Computed values

the gas-phase ion-pair formation e⁻ + Co(CO)2(NO)(thf) → Co(CO)(NO)(thf)⁻ (as loosely held pieces) + CO⁺ + e⁻ (thf: tetrahydrofuran) was studied in r2SCAN-D4//ωB97X-D3(BJ) (remark: not checked against measurements), where its thermochemical threshold at 0 K equals 14.72 eV. Within ωB97M-V/SMD//B3LYP-D4, the aqueous cleavage of the Si-O bond of Si(OH)3-OB(OH)2 (a cluster model of borosilicate glass) by water (helped by H3PO4) (3 further explicit waters, etchant at 1 mol/L, associative path) (remark: this method missed its lab check) is found to have an electronic energy ΔE of the product complex referenced to the free reactants of -46.6 kJ/mol. the CsCl-type RuSi(110) slab with one H-for-Si substitution 4.2 Å below its Ru/Si-terminated surface (H sits at the side of the vacancy, whose formation is included) was studied in RPBE on rescaled rev-vdW-DF2 geometries (remark: the same calculation in rev-vdW-DF2 missed its lab check on pure metals), where its E$_{sub}$(H_Si), references ½ H$_{2}$ gas and solid Si equals 1.80 eV. An N atom (bonded to H, N and C) of intact adsorbed benzotriazole on hydroxylated anatase TiO2(001), with 4.7 terminal OH per nm² (coverage 0.78 per nm²) was studied in HSE06 ΔSCF on r2SCAN+rVV10 geometries (remark: not checked against measurements; the real surface's full reconstruction is left out), where its core-level N 1s binding-energy shift (relative to N bonded to H, C and N in gaseous benzotriazole) equals -0.09 eV. the [Ca(C$_{2}$H$_{4}$O$_{7}$P$_{2}$)(H$_{2}$O)$_{5}$]²⁻ dianion in the aqueous phase (pentagonal bipyramidal, singlet, ligand bound by 2 phosphoryl O, protonated at alcohol O; ligand, in any protonation state: 1-hydroxyethane-1,1-diphosphonate) was studied in B3LYP-D4/C-PCM with no outer waters, where its r$_{min}$(Ca–O_phosphoryl) equals 2.361 Å, its longest Ca–O(phosphoryl) bond length equals 2.373 Å, its shortest Ca–O$_{w}$ bond distance equals 2.397 Å and its longest Ca–OH2 bond length equals 2.520 Å. Within r2SCAN ΔSCF on r2SCAN+rVV10 geometries, a Si atom (in Cl3Si; bonded to 3 Cl, and to O of the surface) of reacted SiCl4 (split into Cl3Si (on O) and Cl (on Al)) on hydroxylated α-Al$_{2}$O$_{3}$(1$\bar{1}$02) surface with 4.1 terminal and 4.1 bridging OH groups per nm² (coverage 0.82 per nm²) (remark: not checked against measurements; other products may be lower) is found to have a XPS chemical shift of Si 2p3/2 vs. Si bonded to 4 Cl in SiCl$_{4}$(g) of -0.75 eV, an initial-state contribution to the Si 2p3/2 core-level shift relative to Si bonded to 4 Cl in gas-phase SiCl$_{4}$ of 0.08 eV and a final-state contribution to the Si 2p3/2 core-level shift relative to Si bonded to 4 Cl in gas-phase SiCl$_{4}$ of -0.83 eV. The band of the antisymmetric deformation of CH3 bonded to C (one mode per cell) at the reacting site before the step Et* + H* → C2H6 (earlier: C2H6 dissociates at a bond to H) on bare (110)-oriented Mo (1.1 nm² cell) was studied in rev-vdW-DF2 (remark: not checked against measurements), where its infrared band strength per cell for out-of-plane polarisation equals 0.0 km/mol. Within RPBE on rescaled r2SCAN geometries, an additional C atom in a-TaN (in one cell, at the highest saddle of the easiest endless path, with nearby atoms N 1.37, Ta 2.04, Ta 2.26, Ta 2.27 Å away, without zero-point energy) (remark: not checked against measurements; a most stable site has a host atom moved to another place, and a lower one may have been missed; an unconverged hop may be higher; for H in metallic glasses such barriers are mostly above the measured ones; a learned potential made the glass) is found to have a diffusion barrier of 4.29 eV. Al migration along the fcc Cu Σ11 (332)[1$\bar{1}$0] symmetric tilt GB was studied in RPBE (remark: the same calculation in r2SCAN missed its lab check), where its E$_{a}$ along [1$\bar{1}$0], with any defect formation energy included equals 1.03 eV and its E$_{a}$ along [11$\bar{3}$], with any defect formation energy included equals 1.35 eV. Within LAK ΔSCF on r2SCAN geometries, the nearest metal to an H on metal at an O vacancy holding one H (charge -1; with two electrons trapped on metals) in amorphous oxide of In and Zn in the atomic ratio 1:3 (remark: not checked against measurements; a learned potential made the glass; without the cell's charged background, about 0.2 eV higher per unit of positive charge; most sites may ionize in a larger cell; some sites aren't minima in HSE06; some sites include a lasting rearrangement of the glass; most sites are probably less stable than at charge +1) is found to have an average Zn 2p chemical shift at 23 zinc sites from the mean zinc binding energy in the defect-free film of 0.03 eV, a Zn 2p binding energy minus its mean value in the defect-free film (minimum over 23 Zn sites) of -0.40 eV and a highest zinc 2p binding-energy shift among the 23 sites occupied by zinc, with that element's mean in the defect-free film taken as zero of 0.58 eV. gaseous CrF5 (name: chromium pentafluoride) was studied in G0W0@ωB97X-D3(BJ)//ωB97X-D3(BJ) (remark: not checked against measurements), where its vertical ionization energy from occupied level 1 (counted from the HOMO, degenerate levels as one) equals 13.3 eV, its vertical ionization energy from occupied level 2 (counted from the HOMO, degenerate levels as one) equals 14.9 eV, its vertical ionization energy from occupied level 3 (counted from the HOMO, degenerate levels as one) equals 15.2 eV, its vertical ionization energy from occupied level 4 (counted from the HOMO, degenerate levels as one) equals 15.2 eV, its vertical ionization energy from occupied level 5 (counted from the HOMO, degenerate levels as one) equals 15.5 eV and its vertical ionization energy from occupied level 6 (counted from the HOMO, degenerate levels as one) equals 16.3 eV. Within r²SCAN, a substitutional iron impurity at the lead site in antiferroelectric PbZrO$_{3}$ (on the 4g site with 4 O neighbours at a mean 2.50 Å) (remark: this charge state isn't settled) is found to have a shortest Fe–O separation, defect charge -4 of 1.97 Å and an off-centre displacement of the Fe atom at charge -4 of 1.61 Å.